DFT results

compound & system & theory & remark & result \\
\hline
(101) face of alpha-cristobalite SiO₂ carrying 4.9 hydroxyls per square nanometre as single silanols & Cl atom (in Cl2HMoO2; bonded to Mo; accepting an H bond from O; one of 2 alike) of the adsorbed product of the step O-MoOCl3* + H2O → O-MoOCl2(OH)* + HCl (earlier: MoOCl4 binds at O-H and loses Cl as HCl), surface concentration Γ = 0.61 nm⁻² & r²SCAN ΔSCF on r²SCAN+rVV10 geometries & its lab check passed, but had no case like this; the product may have lower forms & Cl 2p3/2 core-electron binding energy (CEBE) from the adsorbate-free substrate's vacuum level on a scale anchored to one measured line 204.41 eV \\
bare Ru(0001) & Cl atom (bonded to Mo) of intact adsorbed MoCl5, coverage 0.99 per nm² & RPBE ΔSCF on r²SCAN+rVV10 geometries & its lab check passed, but had no case like this; a charge-transfer final state, so the main line may lie higher & Cl 2p3/2 BE (vs. EF, one-point calibration to experiment) 197.33 eV \\
Si(100)-(2×1) with one NH₂ and one H coadsorbed on each dimer in a non-alternating arrangement along the row & Cl atom (no bond to the surface; accepting 2 H bonds from N) of reacted HCl (split into Cl (with no bond to the surface) and H (on N)), surface concentration Γ = 0.85 nm⁻² & PBEsol ΔSCF on r²SCAN+rVV10 geometries & other products may be lower & Cl 2p3/2 core-electron binding energy (CEBE) from the adsorbate-free substrate's vacuum level on a scale anchored to one measured line 201.30 eV \\
pristine iridium (111) substrate & Cl atom (bonded to 3 Ir of the surface) of the adsorbed product of the step AlCl3 → AlCl2* + Cl*, surface concentration Γ = 0.98 nm⁻² & RPBE ΔSCF on r²SCAN+rVV10 geometries & its lab check passed, but had no case like this; the product may have lower forms & Cl 2p3/2 BE (vs. EF, one-point calibration to experiment) 198.83 eV \\
bare monoclinic-phase HfO₂ (001) substrate & Cl atom (bonded to Hf of the surface) of reacted MoO2Cl2 (split into ClMoO2 (on Hf and O) and Cl (on Hf)), surface concentration Γ = 0.95 nm⁻² & PBEsol ΔSCF on r²SCAN+rVV10 geometries & its lab check passed, but had no case like this; the surface is metastable, as it has a lower form; other products may be lower & Cl 2p3/2 core-electron binding energy (CEBE) from the adsorbate-free substrate's vacuum level on a scale anchored to one measured line 203.62 eV \\
am-InGaZnO₄ with a surface OH concentration of 6.9 per nm² & Cl atom (in Cl2HSi; bonded to Si; accepting an H bond from O; one of 2 alike) of reacted SiHCl3 (split into Cl2HSi (on O) and Cl (on Ga)), surface concentration Γ = 0.86 nm⁻² & r²SCAN ΔSCF on r²SCAN+rVV10 geometries & its lab check passed, but had no case like this; one small patch, and a learned potential made the glass; the surface is metastable, as it has a lower form; other products may be lower & Cl 2p3/2 core-electron binding energy (CEBE) from the adsorbate-free substrate's vacuum level on a scale anchored to one measured line 205.30 eV \\
hydroxylated α-Al₂O₃ (0001) facet with bridge-bonded OH at a surface concentration of 15.3/nm² & Cl atom (bonded to Si; accepting 2 H bonds from O; one of 2 alike) of intact adsorbed SiH2Cl2, surface concentration Γ = 0.73 nm⁻² & HSE06 ΔSCF on r²SCAN+rVV10 geometries & its lab check passed, but had no case like this; a bond of the surface opens & Cl 2p3/2 core-electron binding energy (CEBE) from the adsorbate-free substrate's vacuum level on a scale anchored to one measured line 202.76 eV \\
pristine copper (111) substrate & Cl atom (bonded to 3 Cu of the surface) of reacted Al2Cl6 (split into Al2Cl5 (on Cu) and Cl (on Cu)), surface concentration Γ = 1.14 nm⁻² & r²SCAN ΔSCF on r²SCAN+rVV10 geometries & its lab check passed, but had no case like this; other products may be lower & Cl 2p3/2 BE (vs. EF, one-point calibration to experiment) 198.23 eV \\
bare TiN(100) & Cl atom (bonded to Ti of the surface) of the adsorbed product of the step SiMe3Cl → SiMe3* + Cl*, coverage 0.86 per nm² & r²SCAN ΔSCF on r²SCAN+rVV10 geometries & its lab check passed, but had no case like this; the product may have lower forms & Cl 2p3/2 BE (vs. EF, one-point calibration to experiment) 198.24 eV \\
gaseous zirconium tetrachloride (ZrCl4) & Cl atom (bonded to Zr; one of 4 alike), isolated molecule & r²SCAN ΔSCF on r²SCAN+rVV10 geometries & its lab check passed, but lacked some of these elements & vacuum-referenced Cl 2p3/2 core-level binding energy calibrated against one experimental peak 206.00 eV; Cl 2p3/2 binding energy shift relative to Cl bonded to H in gas-phase HCl -1.39 eV; Cl 2p3/2 CLS in the initial-state approximation, relative to Cl bonded to H in isolated HCl molecules 0.15 eV; final-state effect on the Cl 2p3/2 core-electron binding energy shift from Cl bonded to H in gaseous HCl -1.54 eV \\
hydroxylated monoclinic ZrO2(-111), with 4.5 bridging OH per nm² & Cl atom (in Cl2HSi; bonded to Si) of reacted SiHCl3 (split into Cl2HSi (on O and Zr) and Cl (on Zr)), coverage 0.75 per nm² & HSE06 ΔSCF on r²SCAN+rVV10 geometries & its lab check passed, but had no case like this; other products may be lower & Cl 2p3/2 core-electron binding energy (CEBE) from the adsorbate-free substrate's vacuum level on a scale anchored to one measured line 203.13 eV \\
AlN(10-10), with one NH2 on each top Al and one H on each top N & Cl atom (in CH3AlCl; bonded to Al; accepting 3 H bonds from N) of the adsorbed product of the step N-H* + AlMe2Cl → N-AlMeCl* + CH4, coverage 1.08 per nm² & r²SCAN ΔSCF on r²SCAN+rVV10 geometries & its lab check passed, but had no case like this; the product may have lower forms & Cl 2p3/2 core-electron binding energy (CEBE) from the adsorbate-free substrate's vacuum level on a scale anchored to one measured line 203.27 eV \\